First-principles data

When CaZrP (P4/nmm, tetragonal) is calculated with r²SCAN, the ρλ along the worst axis is 423 ×10⁻¹⁶ Ω m².
We ran r²SCAN on Ce3PdPt2InSn2 (Amm2) and found that its ρλ along the worst axis is 67.4 ×10⁻¹⁶ Ω m².
When NaPb2IrO6 (R3) is calculated with r²SCAN, the ρλ along the worst axis is 343 ×10⁻¹⁶ Ω m².
When Y4GeN3 (P63/mmc, hexagonal) is calculated with r²SCAN, the ρλ along the worst axis is 163 ×10⁻¹⁶ Ω m².
We ran r²SCAN on Mn4CoGaN2 (P-6m2) and found that its ρλ along the worst axis is 41.0 ×10⁻¹⁶ Ω m².
When GdCuPb (P63mc, hexagonal) is calculated with r²SCAN, the ρλ along the worst axis is 129 ×10⁻¹⁶ Ω m².
When ScCoAl3 (Pnma, orthorhombic) is calculated with r²SCAN, the ρλ along the worst axis is 38.5 ×10⁻¹⁶ Ω m².
When Ca2Zn7 (R-3m, rhombohedral) is calculated with r²SCAN, the ρλ along the worst axis is 25.2 ×10⁻¹⁶ Ω m².
We ran r²SCAN on Y2NbPt3Si4 (P-4m2, tetragonal) and found that its ρλ along the worst axis is 171 ×10⁻¹⁶ Ω m².
When MgPd4Ag3 (I4/mmm) is calculated with r²SCAN, the ρλ along the worst axis is 16.1 ×10⁻¹⁶ Ω m².
We ran r²SCAN on Y5S4 (R-3m, rhombohedral) and found that its ρλ along the worst axis is 28.0 ×10⁻¹⁶ Ω m² and its degree of spin polarization of the current is -16 %.
We ran r²SCAN on CoPd (Cmmm, orthorhombic) and found that its ρλ along the worst axis is 12.6 ×10⁻¹⁶ Ω m² and its degree of spin polarization of the current is 64 %.
We ran r²SCAN on Sc7CCl12 (R3) and found that its ρλ along the worst axis is 162 ×10⁻¹⁶ Ω m² and its degree of spin polarization of the current is -100 %.
When V2Zn (Fmmm) is calculated with r²SCAN, the ρλ along the worst axis is 18.5 ×10⁻¹⁶ Ω m².
When Ba2ZnGa4Al3 (P-4m2, tetragonal) is calculated with r²SCAN, the ρλ along the worst axis is 36.8 ×10⁻¹⁶ Ω m².
When Ca2RhPd3Sb4 (P-4m2, tetragonal) is calculated with r²SCAN, the ρλ along the worst axis is 45.5 ×10⁻¹⁶ Ω m².